We ran r2SCAN+D4 on the (110) surface plane of HgZn2S3 in Cmc21, orthorhombic (t_film = 7.6 Å) and found that its ionization energy is 6.25 eV.
We ran optB88-vdW on a V_La (q = 0) center (site 3 of 4) in La10Sn4O3 in I4/mmm, tetragonal (34-atom simulation cell, with respect to the elemental phases) (remark: doubtful: it includes the strain energy of another functional's geometry) and found that its formation energy is 2.56 eV.
We ran DFT (LDA) on a Pb_Sn center (site 2 of 3) in Ca2RhIr3Sn4 in C222, orthorhombic (1 out of 12) and found that its density of states within about 0.4 eV of the Fermi level is 0.513 states/eV per atom.
We ran MACE-MPA-0 (machine-learned potential) on a V_Ti (q = 0) center (site 2 of 3) in LiTi3O6 in R3, rhombohedral (40-atom simulation cell, with respect to the elemental phases) and found that its formation energy is 3.22 eV.
When the (11-20) surface plane of Sc2SiS in R-3m, rhombohedral (t_film = 3.7 Å) is calculated with DFT-HSE06 (remark: doubtful: this k-mesh is coarse for a metal), the electron affinity is 3.72 eV.
When Mg2Cd2ZnS5 in Cm is calculated with DFT-HSE06, the volume is 23.2 Å³ per atom.
We ran HISS on a Cd_Sn center (7-fold site) in Co3Sn7 in Im-3m, cubic (1 out of 28) and found that its density of states within about 0.4 eV of the Fermi level is 0.263 states/eV per atom.
When ZrCuGeAs in P4/nmm, tetragonal is calculated with r2SCAN+SOC (remark: doubtful: it includes the strain energy of another functional's geometry), the formation energy is -0.67 eV per atom.
When the (110) surface plane of Fr2Ni3S4 in Fmmm, orthorhombic (t_film = 7.6 Å) is calculated with DFT-r2SCAN, the work function is 3.44 eV.
We ran PBEsol+DMFT on a neutral Al-on-La antisite in La3VAlS7 in P63 (24-atom cell) (remark: not the ground state) and found that its largest lasting moment of a d shell in the paramagnet is 2.873 μB and its largest instantaneous moment of a d shell is 3.049 μB.
When the (101) surface plane of linzhiite (FeSi2) (t_film = 9.5 Å) is calculated with SG4, the calculated band gap is 0.00 eV. In experiments on bulk FeSi2 (β, Cmce), the band gap is 0.87 eV (pseudo-direct, approximate).
We ran DFT-PBEsol on the (101) surface plane of Nb4VIr5 in P4/mmm, tetragonal (t_film = 11.2 Å) and found that its work function is 4.30 eV.
We ran HSE12s on a Fe_Co center in Ru2CoAl3 in I4/mmm, tetragonal (25% Fe doping) (remark: doubtful) and found that its density of states within about 0.4 eV of the Fermi level is 0.254 states/eV per atom.
When the (110) surface plane of Sr3Cu2Sn4 in C2/m, monoclinic (t_film = 8.5 Å) is calculated with PET-MAD-S 1.6 (machine-learned potential), the surface energy is 0.78 J/m².
We ran DFT-PBEsol on a V_Ir (q = 0) center (5-fold site) in NpIr2Si2 in Cmme, orthorhombic (30 atoms per supercell) (remark: not the ground state) and found that its mean outward shift of the defect site's first shell of neighbours is -0.277 Å and its largest shift of a host atom is 0.307 Å.
We ran optB88-vdW on Cd substituting for Al (13-fold site) in TiFe2Al5 in I4/mmm (1 in 20) and found that its density of states within about 0.4 eV of the Fermi level is 0.741 states/eV per atom, its spin polarisation near the Fermi level is -55.51 %, its net spin moment of the cell is 15.14 μB and its largest spin moment on one atom is 2.001 μB.
We ran DFT (LDA) on an Al_Hf center (10-fold site) in Hf3Te2 in I4/mmm, tetragonal (6.67% Al doping) and found that its density of states within about 0.4 eV of the Fermi level is 0.569 states/eV per atom.
We ran DFT-HSE06 on a Cs_Sr center (3-fold site) in Sr2ZnAsBi in P-1, triclinic (1 out of 12) and found that its calculated widest gap near the Fermi level is 0.456 eV and its calculated gap between filled and empty levels is 0.000 eV.
We ran rMS-RPBEl on the (100) surface of K2MgGeS4 in C2 (3.5 Å film) and found that its ionization energy is 5.46 eV.
When W3Mo4 in C2/m, monoclinic is calculated with EAM (force field), the lowest optical phonon at the zone centre (negative if imaginary) is 100.2 cm⁻¹.
When Ag4CuAuV2Te8 in I-4m2, tetragonal is calculated with DFT-r2SCAN, the volume is 31.1 Å³ per atom.
We ran WC on a Sc_Ag center in chalcopyrite AgAlS2 (1 out of 8) (remark: doubtful: the moment doesn't fit the electron count, so bands are partly filled on this k-mesh) and found that its net spin moment of the cell is 1.71 μB and its largest spin moment on one atom is 0.990 μB.
We ran DFT-PBEsol on a La_Ba center in Ba3SrAs in R-3m, rhombohedral (1 out of 21) and found that its substitution energy is 0.32 eV.
When GaAl3As3Sb in Pmm2, orthorhombic is calculated with DFT-HSE06, the calculated widest gap near the Fermi level is 1.540 eV and the calculated gap between filled and empty levels is 1.540 eV.
When RhNi in I41/amd, tetragonal is calculated with DFT-r2SCAN, the mean Fermi velocity is 2.678 10⁵ m/s.
We ran DFT-PBEsol on the (100) surface plane of InAl2NP2 in I-4m2, tetragonal (t_film = 9.4 Å) and found that its ionization energy is 4.83 eV.
When HfPtPd2 in P4/mmm, tetragonal is calculated with DFT-PBEsol, the calculated band gap is 0.00 eV.
When a V_F (q = 0) center in LiSrCuF6 in P312, trigonal (27 atoms per supercell) is calculated with DFT-r2SCAN, the calculated gap between filled and empty levels is 0.357 eV.
We ran DFT-PBEsol on YAl2InN4 in C2/m, monoclinic and found that its density is 6.009 g/cm³, its mean distance to the nearest neighbour is 2.121 Å, its lattice constant a is 10.46 Å, its lattice constant b is 3.140 Å, its lattice constant c is 5.361 Å and its β of the conventional cell is 99.98 °.
When B substituting for N (next to 6 Mo) in NbMo2CrN4 in P3m1 (1 in 16) is calculated with DFT-PBEsol, the density of states within about 0.4 eV of the Fermi level is 0.471 states/eV per atom.
We ran PET-OMat-S (machine-learned potential) on La4PtNi3 in Pmm2, orthorhombic and found that its bulk modulus is 60 GPa.
We ran DFT-r2SCAN on Ba2NiPtO6 in P3m1, trigonal (remark: doubtful) and found that its calculated band gap is 1.15 eV.